Calculated properties

Within hybrid DFT (HSE06), La2 Mg1 Sn2 Zn1 (space group Immm, #71) is found to have a polycrystalline shear wave velocity of 2.455 km/s and a Debye temperature ΘD from the average sound velocity of 267.9 K. Within HISS, Co1 Fe2 Pt1(1 0 0) surface (space group I4̄m2, #119) (5.4 Å film) (remark: doubtful: the cells may be in different spin or electronic states, so their differences needn't come from the stated change) is found to have a mean density of states in a window of roughly ±0.2 eV centred on EF of 0.212 states/eV per atom, a spin polarization near EF of -0.88 % and a largest atomic spin magnetic moment of 3.476 μB. A V(Zn)⁰ center in Li1 Rb1 Se2 Zn1 (space group I4̄m2, #119) (25-atom cell, from the pure elements) was studied in r2SCAN+D3(BJ)-ATM, where its formation energy equals 3.70 eV. Within DFT (PBEsol), Ag2 Ba1 S2 Se1 Sn1 Te1 (space group P1, #1) (remark: doubtful) is found to have a CBM effective mass of 0.39 m_e. Br2 Cd1 I2 Sn1 (space group C2/m, #12) was studied in LC-ωPBE, where its theoretical VBM–CBM gap equals 7.35 eV. A Co(Ni) center (site 1 of 2) in Ba1 Ni4 O8 (space group R3̄m, #166) (25% Co) was studied in hybrid DFT (HSE06), where its total magnetic moment per cell equals 1 μB and its largest atomic spin magnetic moment equals 0.808 μB. A 2D sheet of Hf1 Pt1 Se3 Te1 (space group Cm, #8) (1 layer) was studied in HSE06+D3(BJ), where its theoretical Eg^dir equals 0.824 eV. Within DFT (PBEsol), Co3 Rh1 Y2 (space group R3̄m, #166) (remark: not the ground state) is found to have a theoretical VBM–CBM gap of 0.00 eV. Within HSEsol, Ga2Al5BAs8 (space group Fmm2) is found to have a theoretical largest gap near EF of 1.780 eV and a theoretical E_gap (HOMO-LUMO) of 1.780 eV. Ag1 Ba1 Sb1 Se3(1 1 0) surface (space group P2₁/m, #11) (11.3 Å film) was studied in DFT (PBEsol), where its average nearest-neighbor distance equals 2.729 Å, its separation of the film's two opposite outermost atomic planes equals 10.48 Å and its minimum interatomic distance equals 2.545 Å. Bi1 Mg1 Rb1 (space group P4/nmm, #129) was studied in OFR2, where its directionally averaged hole effective mass (harmonic mean) equals 0.440 m_e. In3Ga21Te10Br2S12 (space group P3) (far pair) was studied in PBEsol+D3(BJ) (remark: doubtful: it includes the strain energy of another functional's geometry), where its energy change ΔE on forming the pair from isolated defects equals 0.066 eV. Au1 Cu1 Sr2(0 1 0) surface (space group P2₁/m, #11) (8.9 Å film) was studied in hybrid DFT (HSE06), where its E_vac − EF equals 2.76 eV. Br1 Te2 Th1 Tl1 (space group P2₁/m, #11) was studied in DFT (PBEsol), where its directionally averaged hole effective mass (harmonic mean) equals 0.543 m_e, its GH equals 9.93 GPa, its Hill-averaged Young's modulus equals 25.72 GPa, its isotropic Poisson ratio (VRH) equals 0.295 and its longitudinal sound speed in the polycrystalline material equals 2.251 km/s. A Sb(Te) center (next to 2 Cd and 2 Zn) in ordered Cd₀.₂₅Zn₀.₇₅Te (space group P4̄m2, #115) (1 in 16) was studied in DFT (PBEsol), where its substitutional energy equals 1.35 eV. Within DFT (r2SCAN), the (110) surface of ZrAu2Ga (space group Fm-3m) (4.6 Å film) is found to have a theoretical VBM–CBM gap of 0.00 eV. Within r2SCAN+SOC, a Te(Sn)⁰ center (next to 6 Se) in Ag1 Se3 Sn2 Te1 (space group R3̄m, #166) (28-atom cell) is found to have a mean density of states in a window of roughly ±0.4 eV centred on EF of 0.396 states/eV per atom. In4 La2 Mg1 Zn3 (space group P4̄m2, #115) was studied in hybrid DFT (HSE06), where its mean density of states in a window of roughly ±0.4 eV centred on EF equals 0.283 states/eV per atom. Within hybrid DFT (HSE06), Ca1 Rb1 Sb1(1 0 0) surface (space group P4/nmm, #129) (16.0 Å film) is found to have a theoretical VBM–CBM gap of 1.63 eV. Within DFT (PBEsol), Ga3 N1 P1 Sb1 (space group Cm, #8) (remark: without LO-TO splitting) is found to have a highest Γ-point phonon frequency of 567 1/cm. Within PET-OMAD-S (machine-learned potential), Cu1 Hf1 Sc2 (space group P4/mmm, #123) is found to have an average volume per atom of 19.4 A^3/atom. Co1 Ru3 Sc4(1 0 0) surface (space group I4/mmm, #139) (8.9 Å film) was studied in HSE03, where its E_vac − EF equals 3.87 eV. A Sn(Al) center in Al1 Fe2 Ta1 (space group P4/mmm, #123) (1 in 8) was studied in r2SCAN+SOC (remark: doubtful: it includes the strain energy of another functional's geometry), where its substitutional energy equals 1.90 eV. A Pt(Ni) center in Co1 Cu1 Ni1 Ti1 (space group Pmmm, #47) (1 in 8) was studied in DFT (PBEsol), where its mean density of states in a window of roughly ±0.4 eV centred on EF equals 0.422 states/eV per atom.